r²SCAN predicts that EuAg$_2$Si$_2$ [No. 139] (remark: metallic, and in good metals electrons carry most of the heat) has an electronic thermal conductivity by Wiedemann Franz at 300 K (PBEsol) of 61 W/(m K), a bulk over shear modulus of 1.67, a longitudinal sound speed of 4.59 km/s, a transverse sound speed of 2.65 km/s, a mean sound speed of 2.94 km/s, a Debye temperature of 326 K and a minimum lattice thermal conductivity of 0.76 W/(m K).

r²SCAN gives Na$_2$CaHgF$_6$ [No. 146] a mean Bader charge (Na) of 0.90 e, a mean Bader charge (Ca) of 1.67 e, a mean Bader charge (Hg) of 1.32 e and a mean Bader charge (F) of -0.80 e.

r2SCAN+U gives CuCdGe2O6 [C2/c] a magnetisation of 0.091 T.

r²SCAN predicts that Mg$_5$ZrAg$_6$ [No. 71] has a resistivity times mean free path along worst axis of 26.5 ×10⁻¹⁶ Ω m².

r2SCAN+U predicts that K$_4$Ce$_3$VO$_8$ [No. 166] has a volume of 16.6 Å³/atom.

r²SCAN predicts that EuDy$_2$S$_4$ [No. 62] has an elastic constant (C11) of 78.1 GPa, an elastic constant (C12) of 34.9 GPa, an elastic constant (C13) of 34.1 GPa, an elastic constant (C22) of 135 GPa, an elastic constant (C23) of 45.2 GPa and an elastic constant (C33) of 125 GPa.

r²SCAN gives PtAgAu$_3$ [No. 15] a reflectance (450 nm) of 53 %, a reflectance (550 nm) of 56 %, a reflectance (633 nm) of 59 % and a reflectance (650 nm) of 60 %.

r2SCAN+rVV10 predicts that C$_{15}$H$_{11}$ClN$_4$ [No. 2] has a mean Bader charge (C) of 0.22 e, a mean Bader charge (H) of 0.10 e, a mean Bader charge (N) of -1.05 e and a mean Bader charge (Cl) of -0.26 e.

r2SCAN+U gives TlCoCl$_3$ [No. 61] a distance to the next valence band of its spin of 0.00 eV.

r2SCAN+U predicts that La$_2$NiPtO$_6$ [No. 14] has a distance to the next valence band of its spin of 0.00 eV.

r²SCAN predicts that Sc$_4$OsCl$_4$ [No. 15] has an elastic constant (C11) of 72.9 GPa, an elastic constant (C12) of 41.7 GPa, an elastic constant (C13) of 31.3 GPa, an elastic constant (C22) of 81.9 GPa, an elastic constant (C23) of 30.7 GPa and an elastic constant (C33) of 134 GPa.

r²SCAN gives YGaSn$_2$ [No. 139] a resistivity times mean free path along worst axis of 18.9 ×10⁻¹⁶ Ω m².